Simulation summary

When Ti3Nb2V2N7 (R3m) (+0.75% biaxial strain in the (0001) plane) is calculated with PBEsol (remark: doubtful), the strain-induced change in total energy is 1.555 meV per atom.
When PdCu (Pmmn, no. 59) is calculated with HSE06, the bulk elastic modulus is 149 GPa.
When CsUO3Br (P2_1/m, no. 11) (+3% uniaxial strain along [010], other dimensions held) is calculated with r2SCAN (remark: without LO-TO splitting), the ω_max(Γ) is 843 cm^-1.
We ran r2SCAN+D3(BJ) on gallium oxybromide (Pmmn, no. 59) and found that its bulk elastic modulus is 46 GPa.
We ran r2SCAN on KHSe (P2_1/m, no. 11) (remark: doubtful: it relaxed to a cell whose proportions differ from the given one's by over 8%) and found that its formation energy per atom is -0.8 eV/atom. Measurements on KHSe (R-3m) find a formation enthalpy of -35.9 kcal/mol (298 K).
When CaZrTi2O7 (C2, no. 5) is calculated with PBEsol, the me* is 2.58 m_e.
When Mg3Y2LuN3O3 (C2/m) is calculated with PBEsol, the calculated E_gap is 0.9 eV.
When Pd3In (Fm-3m, no. 225) is calculated with SCAN+rVV10, the volume is 16 Å^3/atom.